First-principles data

When a vacuum-separated HfO$_2$ (011) slab containing 8 cation planes and constructed from the non-centrosymmetric orthorhombic structure (space group Pca2_1) ([001] polar axis, 1×2 in-plane cell, 1 OH⁻ per 74 Å² cell bound to the positive side, each balanced by one H⁺ bound to the negative side) is calculated with one-shot HSE06 on r2SCAN+rVV10 orbitals and geometries (remark: not checked against measurements; sensitive to the arrangement of H; the k-mesh can miss a band edge), the electron affinity (from the bulk band edge, polarization's positive face) is 1.13 eV.

When a (010) slab in vacuum with 7 cation layers cleaved from bulk θ-Al$_2$O$_3$ (space group C2/m) (pristine surface, indexed using lattice parameters 11.8, 2.9 and 5.6 Å) is calculated with one-shot HSE06 on r2SCAN+rVV10 orbitals and geometries (remark: not checked against measurements; the k-mesh can miss a band edge), the electron affinity (from the bulk band edge, mean of both faces) is 2.88 eV.

When a free-standing (01-11) La$_2$O$_3$ slab (hexagonal, P-3m1) comprising 6 cation layers (2×1 slab with NH$_3$ adsorbed on both sides, 3 per 55 Å² on each, indexed to a 3.9 × 3.9 × 6.1 Å cell) is calculated with one-shot HSE06 on r2SCAN+rVV10 orbitals and geometries (remark: not checked against measurements; some molecules are loosely bound and turn easily; sensitive to the arrangement of H; the k-mesh can miss a band edge), the electron affinity (from the bulk band edge, mean of both faces) is -0.33 eV.

When a substrate-free Hf$_{0.5}$Zr$_{0.5}$O$_2$ film 6 cation layers thick, cut parallel to the (100) plane of the antipolar Pbca crystal (planes indexed in a 10.0 × 5.2 × 5.1 Å lattice, alternating hafnium and zirconium planes, 2 Cl replacing oxygen at each of 1 site(s) per 27 Å² per face) is calculated with one-shot HSE06 on r2SCAN+rVV10 orbitals and geometries (remark: not checked against measurements; the k-mesh can miss a band edge), the electron affinity (from the bulk band edge, mean of both faces) is 4.04 eV.

When a vacuum-separated ZrO$_2$ (011) slab containing 6 cation planes and constructed from the non-centrosymmetric orthorhombic structure (space group Pca2_1) (3 adsorbed H$_2$O per face in a 38 Å² cell, negative face given 1 H⁺ taken from the positive face, polar direction c) is calculated with one-shot HSE06 on r2SCAN+rVV10 orbitals and geometries (remark: not checked against measurements; some molecules are loosely bound and turn easily; sensitive to the arrangement of H; the k-mesh can miss a band edge), the electron affinity (from the bulk band edge, polarization's positive face) is 1.21 eV and the electron affinity (from the bulk band edge, polarization's negative face) is 1.98 eV.

We ran one-shot HSE06 on r2SCAN+rVV10 orbitals and geometries on a free-standing (100) film of 6 cation layers cut from cubic (fluorite, Fm-3m) CeO2 (with 1 HF taken up on each face per 29 Å² cell) (remark: not checked against measurements; sensitive to the arrangement of H; one-shot gaps come out too wide in this compound; the k-mesh can miss a band edge) and found that its electron affinity (from the bulk band edge, mean of both faces) is 3.71 eV.

We ran one-shot HSE06 on r2SCAN+rVV10 orbitals and geometries on I41/amd TiO$_2$ (anatase) as a freestanding (100) slab 8 cation layers thick (2×1 cell, 2 × (O → 2 Cl) on each face, 72 Å² cell) (remark: not checked against measurements; one-shot gaps come out too wide in this compound; the k-mesh can miss a band edge) and found that its electron affinity (from the bulk band edge, mean of both faces) is 5.44 eV.